Calculated properties

r2SCAN gives IrCsSe2 (space group R-3m, No. 166) a lowest q = 0 optical phonon frequency ν_opt (minus sign if imaginary) of 57.19 cm^-1, an orientationally averaged electronic relative permittivity εr,∞ of 9.219 and a directionally averaged long-wavelength refractive index of 3.036.
HSEsol predicts that ReFeB2 (space group Amm2) (remark: doubtful) has a V/N of 9.1 Å³/atom.